Computed values

| Formula | Space group | System | Theory | Remark | Energy of formation [eV per atom] |
|---|---|---|---|---|---|
| monoclinic Zr₂Y₂N₃ | C2/m | - | DFT (r2SCAN) | - | -1.69 |
| Ca5Pd4Ag | P4/mmm | - | SG4 | doubtful: it includes the strain energy of another functional's geometry | -0.49 |
| orthorhombic Nb₅TaSe₂₄I₂ | Cccm | - | DFT (r2SCAN) | - | -0.66 |
| monoclinic Mo₄S₅Se₂Te | Pm | atomically thin sheet, layer number N = 1 | SCAN+rVV10 | doubtful: it includes the strain energy of another functional's geometry | -0.76 |
| monoclinic PbAtI | Cm | - | BEEF-vdW | - | -0.86 |
| orthorhombic AgLi₂AsSe₂S₂ | Fmm2 | - | DFT-PBEsol | - | -0.52 |
| rhombohedral TcAg₂Br₆ | R3̄ | atomically thin sheet, layer number N = 1 | r²SCAN+rVV10 | - | -0.52 |
| tetragonal Ag₂CaGeSi | I4mm | - | r²SCAN-L | doubtful: it includes the strain energy of another functional's geometry | -0.25 |
| triclinic SnAg₂Si₃As₆ | P1 | - | PET-MAD-S 1.6 (machine-learned potential) | - | -0.01 |
| Pd4Au3 | Immm | - | optB88-vdW | doubtful: it includes the strain energy of another functional's geometry | -0.07 |
| BaAgSbSe3 | P21/m | - | hybrid DFT (HSE06) | - | -0.91 |
| orthorhombic LaO₃ | Cmcm | - | r²SCAN+D3(BJ)-ATM | - | -2.32 |
| tetragonal InCu₂Lu₂ | P4/mbm | - | MACE-MPA-0 (machine-learned potential) | - | -0.41 |
| monoclinic Ga₂Ni₄La₂Ca | C2/m | - | DFT (LDA) | doubtful: it includes the strain energy of another functional's geometry | -0.46 |
| tetragonal CoWGe₂Si₂ | P4/mmm | - | vdW-DF-cx | doubtful: it includes the strain energy of another functional's geometry | -0.04 |
| Cu2CdSiS4 | I-42m | - | hybrid DFT (HSE06) | - | -0.66 |
| hexagonal Al₃FeLa₃Si₂ | P6̄2m | - | r²SCAN+rVV10 | - | -0.50 |
| orthorhombic InScTe₃ | Cmc2₁ | - | MACE-MPA-0 (machine-learned potential) | doubtful: it includes the strain energy of another functional's geometry | -0.77 |
| monoclinic W₂Re₃Ta₂ | Cm | - | DFT (r2SCAN) | - | -0.15 |
| orthorhombic CuSc₂Y | Cmcm | - | vdW-DF2 | doubtful: it includes the strain energy of another functional's geometry | -0.12 |
| monoclinic SnPb₂CaTe₂S₂ | P2/m | - | AM05 | doubtful: it includes the strain energy of another functional's geometry | -0.67 |
| monoclinic MoWSSe₃ | Pm | atomically thin sheet, layer number N = 1 | DFT (r2SCAN) | doubtful: it includes the strain energy of another functional's geometry | -0.75 |
| orthorhombic MnCuRbTeS | C222₁ | - | hybrid DFT (HSE06) | not the ground state | -0.90 |
| double perovskite TiNd₂MgO₆ | - | - | SevenNet-0+D3(BJ) (machine-learned potential) | - | -3.35 |